[r2SCAN+rVV10] wurtzite-phase Al0.67Sc0.33N (0001) layer between two grounded Ti-terminated TiN (111) contacts, 8 cation planes thick, ordered alloy with zigzag chains of the rarer cation, rock-salt TiN strained to fit the film, single domain, with Ga in place of all the outermost cations at its top interface, polarized toward the top interface, at the interface that the polarization points away from (remark: not checked against measurements; the electrode is strained by up to 5.6%; an interface reacted): interlayer spacing between the last cation layer of the film and the first electrode layer = 2.45 angstrom, corrugation of the electrode plane nearest the film = 0.08 angstrom, areal charge density σ of the nearer electrode half from Bader analysis = 5.79 e/nm², avg. Bader charge, outermost film N = -2.20 e, maximum height of the film's N atoms above its outermost cation plane = 0.85 angstrom
[r2SCAN+rVV10] short-circuited Ru(0001)/Pca2_1-HfO2(111)/Ru(0001) heterostructure, 6 cation planes thick, hcp Ru strained to fit the film, abrupt single-domain model, polarization counted from cubic fluorite, with 1/2 O added for each outermost cation at its top interface, polarized toward the top interface, at the interface that the polarization points away from (remark: not checked against measurements): interlayer spacing between the last cation layer of the film and the first electrode layer = 2.91 angstrom, corrugation of the electrode plane nearest the film = 0.15 angstrom, areal charge density σ of the nearer electrode half from Bader analysis = 1.42 e/nm², avg. Bader charge, outermost film O = -1.24 e, maximum height of the film's O atoms above its outermost cation plane = 1.00 angstrom
[r2SCAN+rVV10] orthorhombic (Pca2_1) Hf0.5Zr0.5O2(001) ferroelectric capacitor with Ta-terminated TaN(111) electrodes at zero bias, 8 cation planes thick, ordered alloy, rock-salt TaN strained to fit the film, abrupt single-domain model, polarization counted from cubic fluorite, with 1/2 O added for each outermost cation at its top interface, polarized toward the top interface, at the interface that the polarization points toward (remark: not checked against measurements; an electrode reconstructed): interlayer spacing between the last cation layer of the film and the first electrode layer = 2.80 angstrom, corrugation of the electrode plane nearest the film = 0.47 angstrom, areal charge density σ of the nearer electrode half from Bader analysis = 4.57 e/nm², avg. Bader charge, outermost film O = -1.30 e, maximum height of the film's O atoms above its outermost cation plane = 1.74 angstrom
[r2SCAN+rVV10] a shorted capacitor of monoclinic (P21/c) Hf0.5Zr0.5O2 (001) between Ni(001) electrodes, 8 cation planes thick, ordered alloy, clamped to the polar phase's lattice, twofold axis a along the polar phase's long axis, fcc Ni strained to fit the film, abrupt single-domain model, at the wider of its two interfaces (remark: not checked against measurements): interlayer spacing between the last cation layer of the film and the first electrode layer = 2.58 angstrom, corrugation of the electrode plane nearest the film = 0.38 angstrom, areal charge density σ of the nearer electrode half from Bader analysis = 0.60 e/nm², mean magnetic moment in the electrode's first plane = 0.70 μB, avg. Bader charge, outermost film O = -1.25 e, maximum height of the film's O atoms above its outermost cation plane = 1.12 angstrom
[r2SCAN+rVV10] Mo(110)/wz-Al0.67Sc0.33N(0001)/Mo(110) heterostructure under short-circuit conditions, 8 cation planes thick, ordered alloy with zigzag chains of the rarer cation, bcc Mo strained to fit the film, abrupt single-domain model, with Nb in place of the metal of the electrode's first plane at its top interface, polarized toward the top interface, at the interface that the polarization points away from (remark: not checked against measurements): interlayer spacing between the last cation layer of the film and the first electrode layer = 2.55 angstrom, corrugation of the electrode plane nearest the film = 0.29 angstrom, areal charge density σ of the nearer electrode half from Bader analysis = 3.39 e/nm², avg. Bader charge, outermost film N = -2.01 e, maximum height of the film's N atoms above its outermost cation plane = 0.86 angstrom
[r2SCAN+rVV10] (0001)-oriented wurtzite-type Ga0.67Sc0.33N between B-terminated TiB2(0001) electrodes at zero bias, 8 cation planes thick, ordered alloy with zigzag chains of the rarer cation, AlB2-type TiB2 strained to fit the film, single domain, at the interface that the polarization points toward (remark: not checked against measurements; the electrode is strained by up to 5.3%; an electrode reconstructed; an interface reacted): interlayer spacing between the last cation layer of the film and the first electrode layer = 2.21 angstrom, corrugation of the electrode plane nearest the film = 0.03 angstrom, areal charge density σ of the nearer electrode half from Bader analysis = -4.02 e/nm², avg. Bader charge, outermost film N = -1.64 e, maximum height of the film's N atoms above its outermost cation plane = -0.66 angstrom
[r2SCAN+rVV10] wurtzite Al0.67Sc0.33N(0001) grown on Pt(111) and capped with W(110), under short-circuit conditions, 8 cation planes thick, ordered alloy with zigzag chains of the rarer cation, fcc Pt and bcc W strained to fit the film, abrupt single-domain model, polarized away from the top interface, at the interface that the polarization points toward (remark: not checked against measurements; an electrode reconstructed): interlayer spacing between the last cation layer of the film and the first electrode layer = 2.41 angstrom, corrugation of the electrode plane nearest the film = 0.14 angstrom, areal charge density σ of the nearer electrode half from Bader analysis = -5.41 e/nm², avg. Bader charge, outermost film N = -2.18 e, maximum height of the film's N atoms above its outermost cation plane = -0.48 angstrom